Ag_Ru substitutional defect in amorphous Ru46W28N26, mean over sites / r²SCAN (remark: not checked against measurements; a learned potential made the glass; only 2 sites gave a value) / substitution energy (against bulk Ag and bulk Ru) 1.12 eV
Pd_Rh in Rh(100) (site depth 3.7 Å) / r2SCAN+rVV10 on rescaled rev-vdW-DF2 geometries (remark: the same calculation in rev-vdW-DF2 missed its lab check on pure metals) / substitution energy (Pd taken from solid Pd, Rh returned to solid Rh) 0.29 eV
substitutional As at a top-layer Si site of the Si-terminated ZrSi2(021) surface, axes c < a < b / RPBE on rescaled rev-vdW-DF2 geometries (remark: the same calculation in rev-vdW-DF2 missed its lab check on pure metals) / substitution energy (As taken from gaseous AsH3 minus 3/2 H2, Si returned to solid Si) -1.49 eV / segregation energy (from the like site 5.6 Å deep, negative if this site is favored) -1.27 eV
Sc in place of one Pt atom in the top plane of the Pt(111) surface / rev-vdW-DF2 (remark: this method missed its lab check on pure metals) / substitution energy (Sc taken from solid Sc, Pt returned to solid Pt) -3.94 eV / segregation energy (from the like site 4.6 Å deep, negative if this site is favored) 0.34 eV
substitutional Rh at a top-layer Si site of the Si-terminated Mo3Si(110) surface / RPBE on rescaled rev-vdW-DF2 geometries (remark: the same calculation in rev-vdW-DF2 missed its lab check on pure metals) / substitution energy (Rh taken from solid Rh, Si returned to solid Si) 1.48 eV / segregation energy (from the like site 3.2 Å deep, negative if this site is favored) 0.29 eV
Ga incorporated at one Si lattice site in the surface plane of NiSi(010) with mixed Ni–Si termination, axes b < a < c / rev-vdW-DF2 (remark: this method missed its lab check on pure metals) / substitution energy (Ga taken from gaseous GaH3 minus 3/2 H2, Si returned to solid Si) -1.69 eV / segregation energy (from the like site 5.0 Å deep, negative if this site is favored) -0.48 eV
substitutional Zn at a top-layer Si site of the Si/Ti-terminated Ti5Si3(0001) surface / RPBE on rescaled rev-vdW-DF2 geometries (remark: the same calculation in rev-vdW-DF2 missed its lab check on pure metals) / substitution energy (Zn taken from solid Zn, Si returned to solid Si) 1.51 eV / segregation energy (from the like site 5.1 Å deep, negative if this site is favored) -0.27 eV
Hf_Ru substitutional defect in amorphous Ru50Zr50, mean over sites / PBEsol on r2SCAN geometries (remark: not checked against measurements; a learned potential made the glass) / substitution energy (against bulk Hf and bulk Ru) 0.66 eV
Si_Ir substitutional defect in amorphous Ir45Ta55, mean over sites / r²SCAN (remark: not checked against measurements; a learned potential made the glass; only 2 sites gave a value) / substitution energy (against bulk Si and bulk Ir) 0.30 eV
Zr_Mo in Mo(100) (site depth 3.0 Å) / RPBE on rescaled rev-vdW-DF2 geometries (remark: the same calculation in rev-vdW-DF2 missed its lab check on pure metals) / substitution energy (Zr taken from solid Zr, Mo returned to solid Mo) -0.16 eV / segregation energy (from the like site 4.6 Å deep, negative if this site is favored) -0.38 eV
Hf_Ni substitutional defect in amorphous Ni60Nb40, mean over sites / r²SCAN (remark: not checked against measurements; a learned potential made the glass; only 2 sites gave a value) / substitution energy (against bulk Hf and bulk Ni) 0.93 eV
Ni_Ti in Ti(0001) (site depth 4.5 Å) / rev-vdW-DF2 (remark: this method missed its lab check on pure metals; magnetic, but relaxed without spin) / substitution energy (Ni taken from ferromagnetic solid Ni, Ti returned to solid Ti) -0.27 eV
single Ir-for-Si substitution in the top atomic layer of the Si-terminated (112) facet of tetragonal-phase WSi2, Ir relaxes off the site / RPBE on rescaled rev-vdW-DF2 geometries (remark: the same calculation in rev-vdW-DF2 missed its lab check on pure metals; metastable, as the impurity lies over 1 eV lower away from the site) / substitution energy (Ir taken from solid Ir, Si returned to solid Si) 0.86 eV / segregation energy (from the like site 4.4 Å deep, negative if this site is favored) -1.36 eV
Zn in place of one N atom 4.3 Å below the TiN(100) surface / rev-vdW-DF2 (remark: this method missed its lab check on pure metals) / substitution energy (Zn taken from solid Zn, N returned to gaseous NH3 minus 3/2 H2) 6.39 eV
hexagonal MoSi2(10-11) surface (Si-terminated) containing one Ni-on-Mo point defect at a depth of 1.2 Å / rev-vdW-DF2 (remark: this method missed its lab check on pure metals) / substitution energy (Ni taken from ferromagnetic solid Ni, Mo returned to solid Mo) 0.85 eV / segregation energy (from the like site 4.6 Å deep, negative if this site is favored) -0.77 eV
substitutional Ga atom in the top layer of Ru(10-11) / r2SCAN+rVV10 on rescaled rev-vdW-DF2 geometries (remark: the same calculation in rev-vdW-DF2 missed its lab check on pure metals) / substitution energy (Ga taken from gaseous GaH3 minus 3/2 H2, Ru returned to solid Ru) -3.28 eV / segregation energy (from the like site 4.4 Å deep, negative if this site is favored) -1.60 eV
single Mo-for-Si substitution 0.5 Å deep in the Si/Ti-terminated C54-TiSi2(131) slab, axes a < b < c / rev-vdW-DF2 (remark: this method missed its lab check on pure metals) / substitution energy (Mo taken from solid Mo, Si returned to solid Si) 0.82 eV / segregation energy (from the like site 4.6 Å deep, negative if this site is favored) -0.87 eV
single Ga_Al defect 2.9 Å beneath the Al-terminated NiAl(100) surface / RPBE on rescaled rev-vdW-DF2 geometries (remark: the same calculation in rev-vdW-DF2 missed its lab check on pure metals; the clean slab may be magnetic) / substitution energy (Ga taken from gaseous GaH3 minus 3/2 H2, Al returned to solid Al) -0.56 eV
Mn_Cu in Cu(100) (site depth 3.6 Å) / rev-vdW-DF2 (remark: this method missed its lab check on pure metals) / substitution energy (Mn taken from a free Mn atom, Cu returned to solid Cu) -3.42 eV / segregation energy (from the like site 5.4 Å deep, negative if this site is favored) 0.03 eV
Pt_Ni defect at a site 2.0 Å under the (111) surface of ferromagnetically ordered Ni / RPBE on rescaled rev-vdW-DF2 geometries (remark: the same calculation in rev-vdW-DF2 missed its lab check on pure metals) / substitution energy (Pt taken from solid Pt, Ni returned to ferromagnetic solid Ni) -0.11 eV / segregation energy (from the like site 4.0 Å deep, negative if this site is favored) 0.09 eV
Au on Ir's site in amorphous Ir45Ta55, mean over sites / PBEsol on r2SCAN geometries (remark: not checked against measurements; a learned potential made the glass; only 2 sites gave a value) / substitution energy (against bulk Au and bulk Ir) 1.03 eV
H_Nb in Nb(110) (site depth 4.6 Å), H sits at the side of the vacancy, whose formation is included / RPBE on rescaled rev-vdW-DF2 geometries (remark: the same calculation in rev-vdW-DF2 missed its lab check on pure metals) / substitution energy (H taken from gaseous ½ H2, Nb returned to solid Nb) 2.04 eV
Bi_Zr substitutional defect in amorphous ZrB2, mean over sites / PBEsol on r2SCAN geometries (remark: not checked against measurements; a learned potential made the glass) / substitution energy (against bulk Bi and bulk Zr) 4.60 eV
Nb_W substitutional defect in amorphous W39Si23N38, mean over sites / r²SCAN (remark: not checked against measurements; a learned potential made the glass) / substitution energy (against bulk Nb and bulk W) -1.36 eV
substitutional W on the Ta site 0.9 Å below the N-terminated ε-TaN(10-11) surface / RPBE on rescaled rev-vdW-DF2 geometries (remark: the same calculation in rev-vdW-DF2 missed its lab check on pure metals) / substitution energy (W taken from solid W, Ta returned to solid Ta) 1.44 eV / segregation energy (from the like site 3.3 Å deep, negative if this site is favored) 0.02 eV
Pd_Co defect 3.8 Å beneath the Si-terminated (111) surface of CoSi2 / rev-vdW-DF2 (remark: this method missed its lab check on pure metals; the thin clean slab is slightly more stable with its upper planes slid) / substitution energy (Pd taken from solid Pd, Co returned to ferromagnetic solid Co) 0.68 eV
amorphous TaC with one Ta atom replaced by V, mean over sites / RPBE on r2SCAN geometries (remark: not checked against measurements; a learned potential made the glass) / substitution energy (against bulk V and bulk Ta) 0.40 eV
Ti_Si antisite 5.0 Å below the Si/Ti-terminated TiSi(210) surface, axes b < c < a / r2SCAN+rVV10 on rescaled rev-vdW-DF2 geometries (remark: the same calculation in rev-vdW-DF2 missed its lab check on pure metals) / substitution energy (Ti taken from solid Ti, Si returned to solid Si) 2.86 eV
Ir in place of one Al atom in the top plane of the Al-terminated Al3Ta(110) surface / r2SCAN+rVV10 on rescaled rev-vdW-DF2 geometries (remark: the same calculation in rev-vdW-DF2 missed its lab check on pure metals) / substitution energy (Ir taken from solid Ir, Al returned to solid Al) 0.24 eV / segregation energy (from the like site 5.3 Å deep, negative if this site is favored) 0.31 eV
one scandium atom incorporated on the ruthenium sublattice of RuAl at 4.2 Å below the Al/Ru-terminated (110) face / r2SCAN+rVV10 on rescaled rev-vdW-DF2 geometries (remark: the same calculation in rev-vdW-DF2 missed its lab check on pure metals; the slab may have a lower magnetic state) / substitution energy (Sc taken from solid Sc, Ru returned to solid Ru) 0.37 eV
La_W substitutional defect in amorphous Ni55W45, mean over sites / r²SCAN (remark: not checked against measurements; a learned potential made the glass; only 1 site gave a value) / substitution energy (against bulk La and bulk W) 1.50 eV
Nb-for-Si substitution at one site in the top plane of the Si-terminated MnP-type RhSi(011) surface, axes b < a < c / rev-vdW-DF2 (remark: this method missed its lab check on pure metals) / substitution energy (Nb taken from solid Nb, Si returned to solid Si) 1.98 eV